DFT results

formula; theory; remark; electron injection barrier [eV]; hole injection barrier [eV]
YNi2(110) (Fd-3m) deposited on BeS(110) (F-43m); r2SCAN+rVV10 with HSE06 band edges; this method failed a lab check: a barrier's change between two metals on one substrate; 1.54; 2.53